Calculated properties

PrAsO in Imm2 was studied in DFT (r2SCAN) (remark: 4f moments left out), where its net moment equals 0.00 μB/atom.
Within r2SCAN+rVV10, CsKSnBi intermetallic in Pbcm is found to have a density of 5.10 g/cm³, an energy above competing phases of 24 meV/atom, a cohesive energy of 2.39 eV/atom and a states at Fermi level of 0.23 per eV per atom.
Within DFT (r2SCAN), the (001) facet of ScSnO (scandium tin oxide) in P4/nmm is found to have an adsorption energy of whole NH3 in r2SCAN of -1.18 eV.
BaTaS3 (barium tantalum sulfide) in P63/mmc was studied in r2SCAN+rVV10, where its computed band gap equals 0.00 eV.
Within the study of doping limits (r2SCAN, against HSE06's band edges), KBaVO4 in Pnma is found to have a n-type doping limit below the conduction-band bottom of 0.25 eV, a p-type doping limit above the valence-band top of 1.68 eV and a lower doping limit of 0.25 eV.
Within r2SCAN+D4, HgC4N2H14Cl4 in P21/c is found to have a shear modulus of 7 GPa and a Young's modulus of 20 GPa.
weberite Pb2Sb2O7 in Ima2 was studied in hybrid DFT (HSE06), where its net moment equals 0.00 μB/atom.
Within hybrid DFT (HSE06), Rb2(N3)Br in P4/mbm is found to have a computed least direct gap of 5.22 eV and a computed band gap with spin-orbit coupling of 5.22 eV.
Within DFT (r2SCAN), PtVO4 (platinum vanadium oxide) in I41md is found to have a density of 8.30 g/cm³, an energy above competing phases of 36 meV/atom and a cohesive energy of 5.27 eV/atom.
Within DFT (r2SCAN), corundum-type Mg4Ta2O9 is found to have a depth of the self-trapped hole's level of 2.25 eV and a hole self-trapping energy of 0.86 eV.
As measured, BiAlO3 (perovskite, R3c) has a density of 8.201 g/cm³ (from unit-cell volume). Within DFT (r2SCAN), BiAlO3 (bismuth aluminum oxide) in Pcca is found to have a density of 7.07 g/cm³, an energy above competing phases of 46 meV/atom and a cohesive energy of 5.15 eV/atom.
Within learned potential, on a structure that it relaxed and DFT didn't, the (310) surface of Nb3Al2 in P4/mbm is found to have an adsorption energy of CO by a learned potential, on a structure that it relaxed and DFT didn't of -2.91 eV.
Within DFT (r2SCAN), the (11-23) surface of Y2Rh3Ge in R-3m is found to have a surface energy of 1.59 J/m2.
The (001) facet of α-V2O5 was studied in r2SCAN+U, where its ionization energy equals 9.07 eV.
SrTcO3 (strontium technetium oxide) in Pnma was studied in DFT (r2SCAN), where its energy of formation equals -2.44 eV/atom.
Within DFT (r2SCAN), Gd15AcBi16O48 in R3 (remark: the magnetic order is undecided) is found to have a largest atomic moment of 6.85 μB, a magnetisation of 0.06 T and a lead of parallel spins over the best other order of -3 meV per magnetic atom.
Ti3Nb2C4 (titanium niobium carbide) in C2/m was studied in DFT (r2SCAN), where its density equals 5.98 g/cm³, its energy above competing phases equals 4 meV/atom, its cohesive energy equals 7.24 eV/atom and its states at Fermi level equals 0.31 per eV per atom.
Within DFT (r2SCAN), the (110) facet of ZrTaTc2 intermetallic in Fm-3m is found to have an adsorption energy of H by r2SCAN of -1.10 eV, an adsorption energy of OH by r2SCAN of -1.994 eV and an adsorption energy of H less that of OH by r2SCAN of 0.89 eV.
MgSnAsP in Cc was studied in DFT (r2SCAN), where its energy of formation equals -0.41 eV/atom.
Within DFT (r2SCAN), the (11-3) surface of LiNd2RuO6 in P21/c is found to have a surface energy of 1.23 J/m2.
The (11-20) surface of ZnAlAsSe in R3m was studied in HSE06, as a correction to r2SCAN+rVV10, where its ionisation energy by HSE06 equals 5.94 eV and its electron affinity by HSE06 at the most stable face equals 3.38 eV.
Within DFT (r2SCAN), Ni2HfGe (nickel hafnium germanide) in Fm-3m is found to have a volume of 13.6 Å³/atom.
Within the study of adsorption in BEEF-vdW (on RPBE's structures), the (100) surface of ZrTa3C4 in I4/mmm is found to have a spread of the adsorption energy of CO over BEEF-vdW's ensemble of 0.15 eV.
Ho3TaO7 (holmium tantalum oxide) in C2221 was studied in DFT (r2SCAN) (remark: 4f moments left out), where its net moment equals 0.00 μB/atom.
2H-VSe2 in P63/mmc was studied in r2SCAN+rVV10, where its net moment equals 0.00 μB/atom.
Within hybrid DFT (HSE06), CdZn4Te4Se in Imm2 is found to have a computed least direct gap of 2.03 eV and a computed band gap with spin-orbit coupling of 1.77 eV.
The (221) surface of VIr3 in Pm-3m was studied in DFT (r2SCAN), where its surface energy equals 3.07 J/m2.
Within DFT (r2SCAN), Y8N in P-3m1 (no spin) is found to have a volume of 29.7 Å³/atom.
Within DFT (r2SCAN), Mo3Ru in Pm-3n is found to have a volume of 15.2 Å³/atom.
Within DFT (r2SCAN), MgRuO4 in Cmcm is found to have an energy of formation of -1.53 eV/atom.
Within r2SCAN+rVV10, the (11-2) surface of BaTl8 in I4/mmm is found to have a surface energy of 0.55 J/m2.
Ba2SnS4 in P21/c was studied in DD-r2SCANH with spin-orbit coupling, where its computed band gap equals 3.67 eV.